When YTlTeS (space group C2/m, no. 12) is calculated with PBEsol (remark: doubtful), the electron effective mass is 0.65 m₀. When Na2LiS3 (space group Cm, no. 8) is calculated with r²SCAN+D3(BJ)-ATM, the electron effective mass is 0.72 m₀. We ran LDA on LaSb2O4Br (space group P4/mmm, no. 123) and found that its electron effective mass is 0.24 m₀. When LiYS2 (space group P-3m1, no. 164) is calculated with SOGGA, the electron effective mass is 0.53 m₀. When Pb5SnTe6 (space group P-3m1, no. 164) is calculated with r2SCAN (remark: doubtful), the electron effective mass is 0.15 m₀. When NbCoSi (space group F-43m, no. 216) is calculated with PBEsol, the electron effective mass is 0.21 m₀. When ZnAl2ZrN4 (space group Pm, no. 6) is calculated with MS1, the electron effective mass is 0.35 m₀. We ran LDA on CdMgZn2Te4 (space group I-4, no. 82) and found that its electron effective mass is 0.09 m₀. We ran r²SCAN+D3(BJ) on GaAl4BAs6 (space group Cm, no. 8) and found that its electron effective mass is 0.17 m₀. When KInF2Cl2 (space group P4/mmm) is calculated with PBEsol, the electron effective mass is 0.37 m₀. We ran PBEsol on Al2PAs (space group Pmn21, no. 31) (remark: doubtful) and found that its electron effective mass is 0.31 m₀. When Cs2SrRuO6 (space group Fm-3m, no. 225) is calculated with LDA, the electron effective mass is 0.68 m₀. When MgZn4Se2STe2 (space group Cm) is calculated with HISS+SOC, the electron effective mass is 0.17 m₀. We ran LDA on Ba2SnPbO6 (space group C2/m) and found that its electron effective mass is 0.48 m₀. We ran PBEsol on Al2Si2O7 (space group C2/m, no. 12) and found that its electron effective mass is 0.41 m₀. We ran r2SCAN on Ag2Zn2AlInSe6 (space group P1, no. 1) and found that its electron effective mass is 0.12 m₀.